AgTeCl3F3 [Fmm2] by r2SCAN meta-GGA (remark: doubtful: the cell and its end members may not have kept one structure) => mixing energy relative to AgTeF6 and AgTeCl6 in the Fm-3m structure -3.325 meV/atom